Computed values

Task: estimate the r2SCAN result for Cd substituting for Si (CdSi) in β-trisilicon tetranitride (net charge -2 e) (remark: such values missed their lab check).
Answer: N 1s core-electron binding energy shift ΔCEBE referenced to defect-free bulk (initial-state model, mean of 4 atoms at a distance of 2.1 Å from the defect centre) -2.46 eV, initial-state N 1s core-level shift ΔE<sub>B</sub> with respect to the perfect crystal for the atom at 3.0 Å from the defect centre -0.83 eV, initial-state N 1s core-level shift ΔE<sub>B</sub> with respect to the perfect crystal for the atom at 3.2 Å from the defect centre -0.84 eV and initial-state N 1s core-level shift ΔE<sub>B</sub> with respect to the perfect crystal for the atom at 3.4 Å from the defect centre -0.82 eV